| Formula | Symmetry | Case | Method | Remark | Result |
|---|---|---|---|---|---|
| beta-silicon nitride | - | Si-site Ir, charge -2, spin 1/2, about C1 symmetry, nucleus: Si with 4 N at 1.63 to 1.75 Å, 3.16 Å from the atom with the most spin | PBEsol on HSE06 geometries | the ground state is unsure | net spin on the atom (in its Voronoi cell) 0.008 electrons |
| the reaction Ir(EtCp)(chd)* → Ir(chd)* + (EtCp)* on Ir(211) precovered with 1.6 (EtCp) per nm² | - | 1.82 nm² cell, chd: 1,3-cyclohexadiene | RPBE//rev-vdW-DF2 | an adsorbate's ring lies on the surface, and has nearly left its metal; the barrier may be far too high, as the path may not begin at the reactant's lowest pose; the reactant is unbound in this method, so this means little | activation barrier from the adsorbed reactant 0.82 eV |
| RuSi | Pm-3m | free-standing 1.77 nm thick (111) film, 21 atomic layers, both faces Si-terminated, 300 K, current along [10-1] | RPBE on rescaled r2SCAN geometries | not checked against measurements | ballistic conductance per width (Fermi level shifted by -0.2 eV) 10.6 G₀/nm; ballistic conductance per width (Fermi level shifted by +0.1 eV) 8.53 G₀/nm |
| cubic gallium(III) arsenide | - | Ga-site Ir, charge +1, spin 1/2, about C3v symmetry, nucleus: As with 4 Ga at 2.45 to 2.46 Å, 6.22 Å from the atom with the most spin, mean of 3 alike | PBEsol on HSE06 geometries | sensitive to the k-mesh; the isotropic part lacks core polarization; in a test radical the isotropic part was over 25% off the all-electron value | isotropic ⁷⁵As hyperfine coupling a 51.0 MHz; axial ⁷⁵As hyperfine coupling b (A∥ = a + 2b) 5.68 MHz |